{"formula": "cubic BAs", "case": "point defect W_i, zero net charge", "xc": "PBEsol", "remark": "from a small supercell, whose images affect the defect strongly; the force constants are rough", "W–B stretching force constant for the 4 nearest B neighbors [eV/Å²]": 8.0, "W–As stretching force constant for the 6 nearest As neighbors [eV/Å²]": 9.2}